| Crystal | Space group | Case | Functional | Remark | Vertical optical emission energy, conduction band to defect, charge -3 before capture [eV] | Optical ionization energy (vertical) for electron detrapping from charge -4 [eV] |
|---|---|---|---|---|---|---|
| monoclinic HfO2 | P21/c | interstitial C, net spin 1 μB at charge -3 and 0 μB at charge -4, in a metastable form at charge -3 | DD-r²SCAN | one charge is never the lowest (negative U); the same atoms are lower as another defect; an unsure charge correction; such values missed their lab check | 0.79 | 3.42 |